First-principles data

amorphous indium gallium zinc oxide with an atomic ratio of In:Ga:Zn = 2:1:3, O atom (neighbours Zn at 1.94 Å (which has 4 O), Zn at 2.00 Å (4 O), In at 2.14 Å (5 O), Zn at 2.18 Å (4 O); 2.32 Å from the defect) at an O vacancy holding two H (charge 0; as two H on metals; the missing O was bonded to 3 In and 1 Zn; nearest metals In at 2.0 Å, Zn at 2.3 Å, In at 2.5 Å, In at 2.5 Å and Zn at 2.6 Å)
functional: r2SCAN ΔSCF
remark: not checked against measurements; a learned potential made the glass
ΔEB(O 1s) with respect to the pristine-film O average: -0.39 eV

amorphous InGa3Zn2O8 capped with amorphous HfO2, O atom (bonded to 1 H at 0.97 Å and 2 Ga at 1.91 to 1.98 Å; bonded to the added H; 3.5 Å into the amorphous InGa3Zn2O8 from the interface) at an O vacancy with added 2 H (charge +2; 5.9 Å into the amorphous InGa3Zn2O8 from the interface) in a stack
functional: PBEsol ΔSCF on HSE06 geometries
remark: atoms' shifts narrowly missed their lab check; one small model of the interface; includes a wider rearrangement of the stack; atoms move off their sites; the passivant doesn't stay bonded at the defect
defect-induced shift in the O 1s binding energy of the same atom: 1.98 eV
initial-state part of the defect-induced O 1s BE shift (same atom, with vs. without the defect): 1.30 eV
final-state (screening) contribution to the O 1s binding energy shift relative to the same atom in the defect-free structure: 0.68 eV

a-In-Zn-O (cation ratio In:Zn = 2:1), O atom (neighbours Zn at 1.98 Å (which has 4 O), In at 2.11 Å (5 O), In at 2.16 Å (5 O), In at 2.22 Å (5 O)), defect-free quenched configuration #4
functional: HSE06 ΔSCF on r2SCAN geometries
remark: not checked against measurements; a learned potential made the glass
ΔEB(O 1s) with respect to the pristine-film O average: 0.59 eV

hydroxylated monoclinic ZrO2(-111), with 4.5 bridging OH per nm², O atom (bonded to H and O; donating an H bond to O) of intact adsorbed H2O2, coverage 0.75 per nm²
functional: PBEsol ΔSCF on r2SCAN+rVV10 geometries
remark: not checked against measurements; at best metastable, as a reacted form is lower; a bond of the surface opens; less sure, as electrons probably drifted into a level that the hole pulls down
O 1s core-level shift with respect to O bound to H and another O in gaseous H2O2: -3.23 eV

beta-gallium(III) oxide, Li substitutional on Ga paired with a Ca substitutional on Ga, charge -1, on the Ga site with 4 O at 1.84 to 1.87 Å and the Ga site with 6 O at 1.94 to 2.07 Å, atom: O with 1 O at 1.50 Å, 1 Li at 1.92 Å, 1 Ga at 2.01 Å and 1 Ca at 2.36 Å, 1.9 Å from the defect
functional: PBEsol ΔSCF on r2SCAN geometries
remark: such values missed their lab check; less sure, as charge may have moved towards the hole
O 1s BE shift referenced to the same crystallographic site in the pristine host: 1.07 eV
O 1s BE shift referenced to the mean over O sites in the pristine host: 0.85 eV

clean (111) surface of copper, O atom (bonded to H and O, and to Cu of the surface) of intact adsorbed HO2, coverage 1.14 × 10¹⁴ cm⁻²
functional: PBEsol ΔSCF on r2SCAN+rVV10 geometries
remark: not checked against measurements; at best metastable, as a reacted form is lower
EB(O 1s) + Φ(adsorbate-free surface) − EB(O 1s of O bonded to 2 H in gas-phase H2O): -3.02 eV

amorphous In3GaZn2O8 capped with amorphous Al2O3, O atom (bonded to 3 Al at 1.83 to 1.93 Å; 4.7 Å from the defect's centre; 4.0 Å into the amorphous Al2O3 from the interface) at an O vacancy (charge +2; 0.4 Å into the amorphous Al2O3 from the interface) in a stack
functional: PBEsol ΔSCF on HSE06 geometries
remark: atoms' shifts narrowly missed their lab check; one small model of the interface; includes a wider rearrangement of the stack; not converged with the cell's size
O 1s binding energy shift relative to the average inside the defect-free amorphous Al2O3: 0.88 eV
ΔE_init(O 1s) relative to the mean binding energy inside defect-free a-Al2O3: 1.04 eV

amorphous Al2O3 capped with amorphous ZrO2, O atom (bonded to 3 Zr at 1.99 to 2.12 Å; 2.6 Å from the defect's centre; 1.5 Å into the amorphous ZrO2 from the interface) at an O vacancy (charge +2; 1.9 Å into the amorphous ZrO2 from the interface) in a stack
functional: r2SCAN ΔSCF on HSE06 geometries
remark: atoms' shifts narrowly missed their lab check; one small model of the interface; includes a wider rearrangement of the stack; atoms move off their sites; the defect has rebonded away from its first site
O 1s binding energy shift relative to the average inside the defect-free amorphous ZrO2: 0.65 eV

amorphous In-Ga oxide (In:Ga = 2:1), hydroxyl's O at interstitial H (charge +1)
functional: LAK ΔSCF on r2SCAN geometries
remark: a learned potential made the glass; without the cell's charged background, about 0.2 eV higher per unit of positive charge; some sites include a lasting rearrangement of the glass
ΔBE(O 1s) vs. the defect-free film's O mean, avg. of the 3 sites bonded to 1 In + 1 Ga: 1.54 eV
ΔBE(O 1s) vs. the defect-free film's O mean, avg. of the 7 sites bonded to 1 In + 2 Ga: 1.80 eV

amorphous Al2O3 capped with amorphous HfO2, O atom (bonded to 4 Hf at 2.13 to 2.30 Å; 3.4 Å from the defect's centre; 1.4 Å into the amorphous HfO2 from the interface) at interstitial H (charge +1; 1.9 Å into the amorphous HfO2 from the interface) in a stack
functional: PBEsol ΔSCF on HSE06 geometries
remark: atoms' shifts narrowly missed their lab check; one small model of the interface; includes a wider rearrangement of the stack
defect-induced shift in the O 1s binding energy of the same atom: 0.36 eV
initial-state part of the defect-induced O 1s BE shift (same atom, with vs. without the defect): 0.50 eV
final-state (screening) contribution to the O 1s binding energy shift relative to the same atom in the defect-free structure: -0.14 eV

Si4O5N2 on Si(001), O atom (bonded to 2 Si at 1.63 to 1.64 Å with an angle of 135°; 2.8 Å from the defect's centre; 4.4 Å into the amorphous Si4O5N2 from the other interface) at an O vacancy (charge 0; 4.2 Å into the amorphous Si4O5N2 from the interface) in a stack
functional: HSE06 ΔSCF
remark: atoms' shifts narrowly missed their lab check; one small model of the interface
defect-induced shift in the O 1s binding energy of the same atom: 0.04 eV

Al2O3 film on the Ge(001) substrate, O atom (bonded to 2 Al at 1.80 to 1.96 Å and 1 Ge at 1.89 Å; 2.1 Å from the defect's centre; 1.8 Å into the amorphous Al2O3 from the interface) at a Ge dangling bond (backed by three Ge) with added F (charge 0; 0.4 Å into the amorphous Al2O3 from the interface) in a stack
functional: PBEsol ΔSCF on HSE06 geometries
remark: atoms' shifts narrowly missed their lab check; one small model of the interface; the defect has rebonded away from its first site
O 1s binding energy shift relative to the average inside the defect-free amorphous Al2O3: -0.48 eV
ΔE_init(O 1s) relative to the mean binding energy inside defect-free a-Al2O3: 0.49 eV
O 1s CLS, screening part (ref. mean line inside defect-free a-Al2O3): -0.97 eV

amorphous Ga-Zn oxide (Ga:Zn = 1:2), O atom (neighbours Ga at 1.86 Å (which has 4 O), Ga at 1.91 Å (5 O), Zn at 1.94 Å (4 O)), defect-free, quenched sample 6
functional: HSE06 ΔSCF on r2SCAN geometries
remark: not checked against measurements; a learned potential made the glass
ΔEB(O 1s) with respect to the pristine-film O average: 0.10 eV

gaseous nitric acid (HNO3), O atom (bonded to N; one of 2 alike), molecule in isolation
functional: all-electron r2SCAN ΔSCF on r2SCAN+rVV10 geometries
oxygen 1s core-electron binding energy shift (ΔCEBE) from O bonded to 2 H in gaseous H2O: 0.61 eV

amorphous In-Ga-Zn oxide (In:Ga:Zn = 4:1:1), O atom (of a hydroxyl; neighbours In at 2.20 Å (which has 6 O), In at 2.21 Å (6 O), In at 2.38 Å (5 O); H at 0.967 Å; 0.97 Å from the defect) at interstitial H (charge +1; as a hydroxyl; nearest metals In at 2.6 Å, In at 2.7 Å, In at 2.7 Å, In at 3.0 Å and In at 3.1 Å)
functional: HSE06 ΔSCF on r2SCAN geometries
remark: a learned potential made the glass; without the cell's charged background, about 0.2 eV higher per unit of positive charge
ΔEB(O 1s) with respect to the pristine-film O average: 2.34 eV

amorphous In-Ga-Zn oxide (In:Ga:Zn = 2:1:2), O atom (neighbours In at 2.03 Å (which has 4 O), Zn at 2.05 Å (3 O), In at 2.13 Å (5 O), In at 2.29 Å (6 O); 2.96 Å from the defect) at an O vacancy with one H 2.2 Å away (charge -1; as H on metal; the missing O was bonded to 1 In and 3 Zn; the metals nearest to the vacant site are Zn at 1.5 Å, In at 1.9 Å, Zn at 2.4 Å, Zn at 2.5 Å and Zn at 3.7 Å)
functional: r2SCAN ΔSCF
remark: not checked against measurements; a learned potential made the glass; metals trap two of the electrons, and in HSE06 such forms are almost never as stable as charge +1; without the cell's charged background, about 0.2 eV higher per unit of positive charge
ΔEB(O 1s) with respect to the pristine-film O average: 0.20 eV

amorphous InGaZnO4 capped with amorphous HfO2, O atom (bonded to 1 O at 1.48 Å and 3 Hf at 2.18 to 2.66 Å; 5.3 Å from the defect's centre; 4.0 Å into the amorphous HfO2 from the interface) at an O vacancy with added 2 F (charge +2; 0.9 Å into the amorphous HfO2 from the interface) in a stack
functional: PBEsol ΔSCF on HSE06 geometries
remark: atoms' shifts narrowly missed their lab check; one small model of the interface; includes a wider rearrangement of the stack; atoms move off their sites; a final state kept from drawing electrons into an empty level
O 1s binding energy shift relative to the average inside the defect-free amorphous HfO2: 2.43 eV
ΔE_init(O 1s) relative to the mean binding energy inside defect-free a-HfO2: 2.41 eV
O 1s CLS, screening part (ref. mean line inside defect-free a-HfO2): 0.02 eV

amorphous In-Zn oxide (In:Zn = 5:1), O atom (neighbours In at 2.05 Å (which has 5 O), In at 2.16 Å (5 O), Zn at 2.16 Å (5 O), Zn at 2.30 Å (4 O); 2.85 Å from the defect) at an O vacancy holding one H (charge +1; as H on metal; the missing O was bonded to 2 In and 1 Zn; nearest metals Zn at 1.9 Å, In at 2.2 Å, In at 2.5 Å, Zn at 3.2 Å and In at 3.2 Å)
functional: HSE06 ΔSCF on r2SCAN geometries
remark: not checked against measurements; a learned potential made the glass; without the cell's charged background, about 0.2 eV higher per unit of positive charge
ΔEB(O 1s) with respect to the pristine-film O average: -0.07 eV

low-density a-InGaZnO4 (ρ = 4.75 g/cm³), O atom (neighbours In at 2.08 Å (which has 4 O), In at 2.10 Å (4 O), In at 2.17 Å (5 O); 2.58 Å from the defect) at an O vacancy holding one H (charge +1; as H on metal; the missing O was bonded to 2 In and 1 Ga; nearest metals Ga at 1.7 Å, In at 2.2 Å, In at 2.3 Å, Ga at 3.0 Å and Zn at 3.1 Å)
functional: HSE06 ΔSCF on r2SCAN geometries
remark: not checked against measurements; a learned potential made the glass; without the cell's charged background, about 0.2 eV higher per unit of positive charge
ΔEB(O 1s) with respect to the pristine-film O average: -0.08 eV

amorphous In-Ga-Zn oxide (In:Ga:Zn = 1:1:2), O atom (neighbours Zn at 1.97 Å (which has 4 O), Zn at 1.97 Å (4 O), Ga at 2.00 Å (5 O), Zn at 2.08 Å (4 O); 2.56 Å from the defect) at an O vacancy (charge +2; the missing O was bonded to 4 Zn; nearest metals Zn at 1.9 Å, Zn at 2.2 Å, Zn at 2.4 Å, Zn at 2.7 Å and Zn at 2.9 Å)
functional: LAK ΔSCF on r2SCAN geometries
remark: not checked against measurements; a learned potential made the glass; without the cell's charged background, about 0.2 eV higher per unit of positive charge
ΔEB(O 1s) with respect to the pristine-film O average: 0.29 eV

model 2 of the amorphous SiO2/amorphous InGaZnO4 heterostructure, O atom (bonded to 1 H at 0.97 Å, 2 Zn at 2.00 to 2.10 Å and 1 In at 2.24 Å; bonded to the added H; 2.6 Å into the amorphous InGaZnO4 from the interface) at an O vacancy with added H and F (charge +2; 0.9 Å into the amorphous InGaZnO4 from the interface) in a stack
functional: r2SCAN ΔSCF on HSE06 geometries
remark: atoms' shifts narrowly missed their lab check; one small model of the interface
O 1s binding energy shift relative to the average inside the defect-free amorphous InGaZnO4: 2.62 eV

amorphous In-Ga oxide (In:Ga = 1:5), O atom (of a hydroxyl; neighbours Ga at 1.99 Å (which has 5 O), Ga at 2.18 Å (6 O), In at 2.25 Å (6 O); H at 0.967 Å; 0.97 Å from the defect) at interstitial H (charge -1; as a hydroxyl; nearest metals Ga at 2.4 Å, Ga at 2.7 Å, In at 2.7 Å, Ga at 2.8 Å and In at 3.2 Å)
functional: r2SCAN ΔSCF
remark: a learned potential made the glass; it may ionize in a larger cell; metals trap two of the electrons, and in HSE06 such forms are almost never as stable as charge +1; without the cell's charged background, about 0.2 eV higher per unit of positive charge
ΔEB(O 1s) with respect to the pristine-film O average: 1.57 eV

amorphous Ga-Zn oxide (Ga:Zn = 1:1), O atom (neighbours Ga at 1.79 Å (which has 4 O), Ga at 1.81 Å (5 O), Zn at 2.03 Å (4 O)), defect-free, quenched sample 3
functional: HSE06 ΔSCF on r2SCAN geometries
remark: not checked against measurements; a learned potential made the glass
ΔEB(O 1s) with respect to the pristine-film O average: -0.69 eV

film of Al2O3 on SiO2-covered Si(001), O atom (bonded to 2 Si at 1.63 to 1.66 Å with an angle of 133°; 3.6 Å from the defect's centre; 0.8 Å into the amorphous SiO2 from the Si/SiO2 interface at the channel's upper face) at a Si dangling bond (backed by three Si) (charge 0; spin moment 1 μB; 0.5 Å into the Si from the Si/SiO2 interface at the channel's upper face) in a stack
functional: HSE06 ΔSCF
remark: atoms' shifts narrowly missed their lab check; one small model of the interface; the mean of any spin-split line
O 1s XPS chemical shift from the mean line inside the amorphous SiO2 on the top face of the channel in the defect-free stack: -1.07 eV

aminated monoclinic HfO2(001), with 3.8 bridging NH2 and 3.8 bridging OH per nm², O atom (bonded to Ru; one of 3 alike) of intact adsorbed RuO4, coverage 0.95 per nm²
functional: PBEsol ΔSCF on r2SCAN+rVV10 geometries
remark: not checked against measurements; the surface is metastable, as it has a lower form; less sure, as electrons probably drifted into a level that the hole pulls down
O 1s binding energy minus that of O bonded to Ru in gaseous RuO4: -3.00 eV

amorphous indium gallium zinc oxide with an atomic ratio of In:Ga:Zn = 1:2:1, O atom (of those within 4 Å) whose 1s level changes most at an O vacancy holding one H (charge -1; with two electrons trapped on metals)
functional: LAK ΔSCF on r2SCAN geometries
remark: not checked against measurements; a learned potential made the glass; without the cell's charged background, about 0.2 eV higher per unit of positive charge; some sites may ionize in a larger cell; some sites aren't minima in HSE06; some sites include a lasting rearrangement of the glass; most sites are probably less stable than at charge +1
average O 1s chemical shift from the mean oxygen binding energy in the defect-free film (28 sites): -0.39 eV
O 1s core-level binding energy shift relative to the O average in the defect-free film (minimum over 28 sites): -1.30 eV
O 1s core-level binding energy shift relative to the O average in the defect-free film (maximum over 28 sites): 0.51 eV
ΔBE(O 1s) vs. the defect-free film's O mean, avg. of the 5 sites bonded to 2 Ga + 1 Zn: -0.43 eV
ΔBE(O 1s) vs. the defect-free film's O mean, avg. of the 5 sites bonded to 1 In + 2 Ga: -0.29 eV
average O 1s chemical shift for oxygen bonded to 1 In, 1 Ga and 1 Zn (4 sites, relative to the mean oxygen binding energy in the defect-free film): -0.51 eV

amorphous indium gallium zinc oxide with an atomic ratio of In:Ga:Zn = 2:3:1, O atom (neighbours Ga at 1.76 Å (which has 3 O), In at 2.06 Å (6 O), Zn at 2.17 Å (5 O); 3.11 Å from the defect) at an O vacancy (charge +2; the missing O was bonded to 2 In and 2 Ga; nearest metals Ga at 2.4 Å, In at 2.5 Å, Ga at 2.6 Å, In at 2.9 Å and In at 3.6 Å)
functional: r2SCAN ΔSCF
remark: not checked against measurements; a learned potential made the glass; without the cell's charged background, about 0.2 eV higher per unit of positive charge
ΔEB(O 1s) with respect to the pristine-film O average: 0.10 eV

TiN(111)/o-Hf0.5Zr0.5O2/TiN(111) capacitor, O atom (bonded to 2 Hf at 2.06 to 2.11 Å and 1 Zr at 2.07 Å; 2.4 Å from the defect's centre; 3.6 Å into the orthorhombic Hf0.5Zr0.5O2 from the electrode's outer plane that the polarization points away from) at F on O's site (1.4 Å outside the electrode's outer plane that the polarization points away from) in a stack
functional: r2SCAN ΔSCF
remark: atoms' shifts narrowly missed their lab check; one small model of the interface; atoms move off their sites; the stack's own moments are left out; the shift's zero is unsure by a few tenths of an eV
ΔEB(O 1s) relative to the mean defect-free o-Hf0.5Zr0.5O2 line at 3–5.5 Å from the metal: -0.39 eV

amorphous InGaZn4O7 capped with amorphous Al2O3, O atom (bonded to 3 Al at 1.85 to 1.94 Å; 5.0 Å from the defect's centre; 0.6 Å into the amorphous Al2O3 from the interface) at an O vacancy (charge +2; 1.0 Å into the amorphous InGaZn4O7 from the interface) in a stack
functional: HSE06 ΔSCF
remark: atoms' shifts narrowly missed their lab check; one small model of the interface; includes a wider rearrangement of the stack
O 1s binding energy shift relative to the average inside the defect-free amorphous Al2O3: 1.34 eV

Mo(110)/amorphous Al2O3/Mo(110) with an excess of 6.2 O atoms nm⁻², O atom (bonded to 1 Al at 1.76 Å and 2 Mo at 2.06 to 2.10 Å; 3.6 Å from the defect's centre; 1.9 Å into the amorphous Al2O3 from the electrode's outer plane) at interstitial C (in the electrode's outer plane) in a stack
functional: PBEsol ΔSCF on r2SCAN geometries
remark: atoms' shifts narrowly missed their lab check; one small model of the interface; the stack has a lower, rebuilt form; includes a wider rearrangement of the stack
defect-induced shift in the O 1s binding energy of the same atom: -0.64 eV
initial-state part of the defect-induced O 1s BE shift (same atom, with vs. without the defect): -0.92 eV
final-state (screening) contribution to the O 1s binding energy shift relative to the same atom in the defect-free structure: 0.28 eV

SiO2 on Si0.75Ge0.25(001) pseudomorphic to Si, O atom (bonded to 2 Si at 1.62 to 1.65 Å with an angle of 135°; 3.3 Å from the defect's centre; 1.1 Å into the amorphous SiO2 from the interface) at a Si vacancy (charge 0; 2.0 Å into the Si0.75Ge0.25 from the interface) in a stack
functional: r2SCAN ΔSCF on HSE06 geometries
remark: atoms' shifts narrowly missed their lab check; one small model of the interface; the alloy is an ordered stand-in; atoms move off their sites
defect-induced shift in the O 1s binding energy of the same atom: 0.40 eV

amorphous indium gallium zinc oxide with an atomic ratio of In:Ga:Zn = 1:4:1, O atom (of a hydroxyl; neighbours Ga at 2.02 Å (which has 5 O), Zn at 2.04 Å (3 O), In at 2.29 Å (6 O); H at 0.974 Å; 0.97 Å from the defect) at interstitial H (charge -1; as a hydroxyl; nearest metals Zn at 2.3 Å, Ga at 2.3 Å, In at 2.5 Å, Ga at 2.8 Å and Ga at 3.0 Å)
functional: HSE06 ΔSCF on r2SCAN geometries
remark: a learned potential made the glass; metals trap two of the electrons, and in HSE06 such forms are almost never as stable as charge +1; without the cell's charged background, about 0.2 eV higher per unit of positive charge
ΔEB(O 1s) with respect to the pristine-film O average: 1.33 eV